Computed values

wurtzite AlN [P63mc], Ga on Al's site next to a vacancy of N, charge -2, spin 1/2, about Cs symmetry, nucleus: N with 4 Al at 1.86 to 1.94 Å, 3.55 Å from the atom with the most spin, mean of 2 alike by r2SCAN on HSE06 geometries -> CQ(¹⁴N) -0.21 MHz, spin density integrated over the atom's Voronoi cell 0.057 electrons
hydroxylated hexagonal La2O3(0001) surface with 10.0 OH/nm², band of the rock of CH3 bonded to Si (the higher in wavenumber of 2 such; 3 modes per cell) at the reacting site after the step O-H* + SiMe3(NMe2) → O-SiMe3* + HNMe2, 1.2 nm² supercell by r2SCAN+rVV10 (remark: such values missed their lab check in r2SCAN+rVV10; one of several forms of this termination; the product may have lower forms) -> intensity-weighted average harmonic wavenumber 834 1/cm, harmonic wavenumber after deuteration (H → D) 720 1/cm
freestanding HfO2 membrane with (011) faces and 8 cation layers, derived from the polar oIII polymorph (Pca2_1), bulk polarization along c, 1×2 supercell, OH⁻ on the positive termination and H⁺ on the negative one, each at a coverage of 3 per 74 Å² cell by r2SCAN+rVV10 (remark: not checked against measurements; it may have no barrier to the lower form; only metastable) -> percentage change from bulk in the separation of cation layers 1 and 2 (labelled from the positively polarised face) -19.3 %, percentage change from bulk in the separation of cation layers 2 and 3 (labelled from the positively polarised face) 6.1 %, percentage change from bulk in the separation of cation layers 3 and 4 (labelled from the positively polarised face) -4.1 %, percentage change from bulk in the separation of cation layers 4 and 5 (labelled from the positively polarised face) -1.0 %, percentage change from bulk in the separation of cation layers 5 and 6 (labelled from the positively polarised face) 0.0 %, percentage change from bulk in the separation of cation layers 6 and 7 (labelled from the positively polarised face) 0.6 %
boron-doped amorphous silica (4 B per 15 Si, Si30B8O72 supercell), one NH3 molecule, at one cell's bottleneck, in a ring of 8 Si, 2 B and 10 O atoms, centred 2.02 Å from the nearest atom of the undisturbed glass, closest contact H to O 2.28 Å by transition-state theory on r2SCAN+rVV10 (remark: not checked against measurements; the glass is a bond-switching model; may hold only below about 10^-2 Pa; uncertain by an order of magnitude or more; a real film may be far more permeable) -> base-10 logarithm of the gas permeability of that cell in mol/(m·s·Pa) at 25 °C in the dilute limit -14.9